Calculated properties

Crystal, Symmetry, Method, Result
AgSbTe, "C2/m, no. 12", GGA-PBEsol, formation enthalpy 0.00 eV atom⁻¹
HfRuFeAl, F-43m, HSE, magnetization M 0.25 μB per atom
In2Al3P2Sb3, "R3m, no. 160", AM05, formation enthalpy -0.12 eV atom⁻¹
aluminum niobate (AlNbO4), "P2_1/c, no. 14", GGA-PBEsol, V/N 10.3 Å³ per atom
SrMgAl, "P4/nmm, no. 129", HSE, V/N 29.7 Å³ per atom
Ti3Mo, "Amm2, no. 38", r²SCAN, density of states N(E) averaged over approximately EF ± 0.2 eV 1.271 states/eV per atom; average Fermi velocity 2.555 10⁵ m/s; free-carrier plasma energy averaged over all directions 4.197 eV; orientation-averaged ρλ product 8.729 10⁻¹⁶ Ω m²
Sc3SiC, Pm-3m, r²SCAN, density of states N(E) averaged over approximately EF ± 0.2 eV 0.445 states/eV per atom
CsKNa2Te2, P-3m1, GGA-PBEsol, theoretical Eg^dir 1.926 eV